We ran r²SCAN on vacancy-mediated O self-diffusion in Al$_2$O$_3$ (alumina) (corundum, q = +2) (remark: not checked against measurements) and found that its migration barrier (one hop, over the third shortest distance, 2.73 Å) is 1.97 eV. When the (10$\bar{1}$2) surface plane of trigonal MnNiSe$_2$ (P$\bar{3}$m1) (terminated by Se over NiMn, from the bulk band edges) is calculated with HSE06, the electron affinity is 3.89 eV. When monoclinic Co$_2$CaCl$_6$ (C2/m) is calculated with r2SCAN+U+rVV10, the energy above hull is 90 meV/atom and the density is 2.61 g/cm³. When the (110) surface plane of orthorhombic Rb$_2$SiAs$_2$ (Ibam) (terminated by Rb over As, from the bulk band edges) is calculated with r2SCAN+rVV10 (remark: The ionisation energy lies outside the usual range, so it may be wrong), the ionization energy is 1.68 eV. When a vacant Si site (Va$_{Si}$) in monoclinic ZrSi$_2$O$_6$ (C2/c) (at the chemical potential limit most favorable to the defect) is calculated with r2SCAN with HSE06 band edges (remark: further charges may be stable), the formation energy with Fermi level at valence band top (charge +4) is 2.97 eV, the formation energy with Fermi level at valence band top (charge +3) is 2.36 eV, the formation energy with Fermi level at valence band top (charge +2) is 3.01 eV, the formation energy with Fermi level at valence band top (charge +1) is 4.53 eV, the formation energy with Fermi level at valence band top (charge 0) is 7.03 eV and the formation energy with Fermi level at valence band top (charge -1) is 9.85 eV. When Si on C's site next to interstitial H in C (Fd-3m) is calculated with HSE06 (remark: shallow levels aren't counted), the highest stable charge is 1 e and the lowest stable charge is -1 e. When the (101) surface plane of tetragonal Ga$_{10}$PdLa$_2$ (I4/mmm) (terminated by La over Ga) is calculated with r²SCAN, the work function is 3.42 eV. When a vacant Zn site (Va$_{Zn}$) in petedunnite (ZnCaSi$_2$O$_6$) (C2/c) (at the chemical potential limit most favorable to the defect) is calculated with r2SCAN with HSE06 band edges (remark: further charges may be stable), the formation energy with Fermi level at valence band top (charge +1) is 4.29 eV, the formation energy with Fermi level at valence band top (charge 0) is 5.30 eV, the formation energy with Fermi level at valence band top (charge -1) is 6.14 eV and the formation energy with Fermi level at valence band top (charge -2) is 7.99 eV. We ran HSE06 on the (01$\bar{1}$2) surface plane of rhombohedral C$_{12}$H$_{24}$INaO$_6$ (R$\bar{3}$) (terminated by H over H, H (out of HC), HC$_2$O (out of H$_2$C$_2$O), O, H, HC (out of H$_3$C) and H, from the bulk band edges) and found that its ionization energy is 5.31 eV. When a self-trapped electron in defect chalcopyrite HgAl2Se4 (I-4) is calculated with r²SCAN (remark: no self-trapped carrier was found), the trapping energy is 0.00 eV. When the (10$\bar{1}$0) surface plane of hexagonal nickel selenide (terminated by Se over 2 Ni, from the bulk band edges) is calculated with HSE06, the ionization energy is 5.82 eV. We ran r2SCAN with HSE06 band edges on a substitutional Ni impurity at the In site (Ni$_{In}$) in orthorhombic AgInS$_2$ (silver indium sulfide) (Pna2$_1$) (remark: further charges may be stable) and found that its unpaired electrons (charge 0) is 3 and its unpaired electrons (charge -1) is 2. We ran HSE06 on a K interstitial (K$_{i}$) in α-quartz silica (remark: shallow levels aren't counted) and found that its highest stable charge is 1 e. We ran r2SCAN with HSE06 band edges on V on Mg's site in Mg2Si2AsP3 (C2) and found that its transition level above valence band (+1/0) is 0.98 eV and its transition level below conduction band (+1/0) is 0.96 eV. We ran r²SCAN on the (111) surface plane of L21 AlTiCo$_2$ (terminated by a half-occupied layer of Co over Al) and found that its work function is 4.03 eV. When Ca vacancy in Ca6HfO8 (Fm-3m) is calculated with HSE06, the transition level above valence band (-1/-2) is 1.13 eV and the transition level below conduction band (-1/-2) is 4.71 eV. When a substitutional Cu impurity at the Mg site (Cu$_{Mg}$) in rhombohedral MgCsH$_3$ (R$\bar{3}$m) (6c lattice site at (0, 0, 0.38) in reduced coordinates) is calculated with r2SCAN with HSE06 band edges (remark: further charges may be stable), the transition level above valence band (0/-1) is 2.35 eV and the transition level below conduction band (0/-1) is 1.33 eV. When vacancy-mediated Cs self-diffusion in CsF (cesium fluoride) (rock-salt, q = -1) is calculated with CCSD(T) embedded in RPA+, the migration barrier (one hop, over the shortest distance, 4.25 Å) is 0.72 eV. When the (10-11) surface of β-MoB2 (R-3m) (ending in B over B and Mo) is calculated with r²SCAN, the outer atoms move out from slab middle (B) is -0.04 Å. When Ba$_{i}$ migration in monoclinic Al$_2$SrBa$_2$P$_4$ (C2/m) (ion charge: 2, path: the easiest) is calculated with r2SCAN+rVV10 on a learned potential's paths, the migration barrier is 1.10 eV. We ran r²SCAN on the (0001) surface plane of rhombohedral GaCu$_2$RuSc$_4$ (R$\bar{3}$m) (terminated by Sc over Ru) and found that its work function is 2.93 eV. We ran r2SCAN+rVV10 on rhombohedral LaBrClF (R3m) and found that its layer strain when freed is 0.0 %, its layer spacing in the crystal is 6.68 Å and its shortest contact between layers is 3.81 Å. We ran r²SCAN on a pair of Al_Ga and Ga_Al antisite defects in monoclinic BiGa$_2$AlB$_4$O$_{12}$ (C2) (charge: 0) and found that its energy to exchange two nearby atoms is -0.08 eV. We ran r²SCAN on the (31$\bar{4}$2) surface plane of rhombohedral Sr$_3$InB$_3$O$_9$ (R$\bar{3}$) (terminated by SrO (out of Sr$_3$B$_3$O$_5$) over O, O, Sr$_2$B$_3$O$_4$ (out of Sr$_3$B$_3$O$_5$) and 2 O) and found that its computed gap at face is 2.44 eV. When the (110) surface plane of monoclinic SmK$_3$As$_2$S$_8$ (C2/c) (terminated by a half-occupied layer of K over As, from the bulk band edges) is calculated with r2SCAN+rVV10 (remark: 4f levels left out), the ionization energy is 5.79 eV. When the (0001) surface plane of hematite (ferric oxide) (terminated by Fe over 3 O, from the bulk band edges) is calculated with r2SCAN+U, the electron affinity is 2.93 eV. In experiments on Fe2O3 (α, R-3c), the electron affinity is 4.5 eV. We ran r2SCAN+rVV10 with HSE06 band edges on a vacant Bi site (Va$_{Bi}$) in monoclinic Bi$_3$SbTe$_6$ (P2$_1$/m) (2e site at (0.42, 0.25, 0.86), most favorable growth conditions for the defect) (remark: further charges may be stable) and found that its formation energy with Fermi level in mid gap is 0.84 eV. When a Ga self-interstitial adjacent to a substitutional Fe impurity at the Ga site (Ga$_{i}$–Fe$_{Ga}$) in wurtzite gallium nitride is calculated with r²SCAN (remark: Fe_Ga–Ga_i(+2) has rearranged away from the named sites), the binding energy (positive if they attract) (Fe_Ga(0) + Ga_i(+2) → Fe_Ga–Ga_i(+2)) is 3.00 eV. We ran DD-RSH-CAM on a substitutional Mg impurity at the Ga site (Mg$_{Ga}$) in cubic ordered GaAs$_{0.875}$P$_{0.125}$ (F$\bar{4}$3m) (Wyckoff 16e, x = 0.62, y = 0.62, z = 0.62) and found that its transition level above valence band (0/-1) is 0.03 eV and its transition level below conduction band (0/-1) is 1.60 eV. When a vacant Ge site adjacent to a substitutional F impurity at the O site (Va$_{Ge}$–F$_{O}$) in α-quartz germanium dioxide is calculated with PBE0 (remark: F_O–v_Ge(+1) can rearrange into a lower defect; F_O–v_Ge can rearrange into a lower defect), the transition level above valence band (+1/0) is 3.17 eV. We ran r2SCAN+rVV10 on monoclinic Sn$_2$CdBaF$_8$ (P2/m) and found that its layer ionisation energy is 6.61 eV, its layer electron affinity is 1.67 eV, its layer thickness between outermost nuclei is 5.50 Å, its layer spacing in the crystal is 6.12 Å and its shortest contact between layers is 2.77 Å. When the (101) surface of Ag2HgSiS4 (I-42m) (ending in half a plane of Hg over S, from the bulk band edges) is calculated with HSE06, the electron affinity is 4.46 eV.